First-principles data

| crystal | space group | case | method | result | observed |
|---|---|---|---|---|---|
| Hf3Ge2 | P4/mbm | Mn substituting for Ge, 1 in 12 | hybrid DFT (HSE06) | electronic density of states near the Fermi level (within about 0.4 eV) 0.495 states/eV per atom; spin polarization near the Fermi level 7.62 %; largest atomic spin magnetic moment 3.890 μB | - |
| Ba3ScFe2O9 | P-3m1, no. 164 | neutral vacant Fe site (VFe), 30-atom cell | rMS-RPBEl | electronic density of states near the Fermi level (within about 0.4 eV) 0.246 states/eV per atom; spin polarization near the Fermi level -85.90 %; total magnetic moment per cell 12 μB; largest atomic spin magnetic moment 2.290 μB | - |
| Hf8C4N3 | C2/m, no. 12 | Nb dopant on a Hf site (NbHf) (next to 4 C and 1 N), 1 in 16 | DFT (PBEsol) | electronic density of states near the Fermi level (within about 0.4 eV) 0.243 states/eV per atom | - |
| ScRh2NiB | P4/mmm, no. 123 | Ru dopant on a Rh site (RuRh), 1 in 12 | DFT (r2SCAN) | electronic density of states near the Fermi level (within about 0.4 eV) 0.410 states/eV per atom | - |
| NpAs2 | P4/nmm | - | DFT-LDA | electronic density of states near the Fermi level (within about 0.4 eV) 1.994 states/eV per atom; spin polarization near the Fermi level 79.46 %; largest atomic spin magnetic moment 2.860 μB | ordered moment 1.45 μB (single crystal, for Np, ferromagnetic phase below 18 K, moments along c, neutron diffraction) |
| Ca2Au4AgAl3 | C222, no. 21 | Hg dopant on an Al site (HgAl) (5-fold site), 1 in 9 | hybrid DFT (HSE06) | electronic density of states near the Fermi level (within about 0.4 eV) 0.352 states/eV per atom | - |
| Ni2CuAl2 | R3m, no. 160 | - | DFT-LDA | electronic density of states near the Fermi level (within about 0.4 eV) 0.559 states/eV per atom | - |
| V8Ga2C3N3 | P-3m1 | B substituting for C (site 1 of 2), 16.7% B | r²SCAN+D3(BJ)-ATM | electronic density of states near the Fermi level (within about 0.4 eV) 0.602 states/eV per atom | - |
| CuAl7 | P4/mmm | neutral Cu-on-Al antisite (site 4 of 4), 32-atom cell | hybrid DFT (HSE06) | electronic density of states near the Fermi level (within about 0.4 eV) 0.308 states/eV per atom | - |
| LaFeSi | P4/nmm, no. 129 | - | PBEsol+U | electronic density of states near the Fermi level (within about 0.4 eV) 0.918 states/eV per atom | - |
| Cu8LiZn5 | C2/m | - | WC | electronic density of states near the Fermi level (within about 0.4 eV) 0.265 states/eV per atom | - |
| UNi2P2 | I4/mmm | neutral Ni-on-P antisite, 25-atom cell | rev-vdW-DF2+SOC | electronic density of states near the Fermi level (within about 0.4 eV) 1.338 states/eV per atom; total magnetic moment per cell 6.287 μB; largest atomic spin magnetic moment 1.179 μB; magnitude of the largest atomic orbital magnetic moment 1.512 μB | - |
| TiTa5Pt2 | P-4m2 | - | vdW-DF3-opt1 | electronic density of states near the Fermi level (within about 0.4 eV) 0.817 states/eV per atom | - |
| Y2Pd6PS7 | I222, no. 23 | middle pair | hybrid DFT (HSE06) | electronic density of states near the Fermi level (within about 0.4 eV) 0.214 states/eV per atom | - |
| TaAlB | C2/c | - | DFT (r2SCAN) | electronic density of states near the Fermi level (within about 0.4 eV) 0.332 states/eV per atom | - |
| Ni7Sn8 | P2/m, no. 10 | neutral vacant Ni site (VNi) (site 1 of 5), 30-atom cell | DFT (r2SCAN) | electronic density of states near the Fermi level (within about 0.4 eV) 0.404 states/eV per atom | - |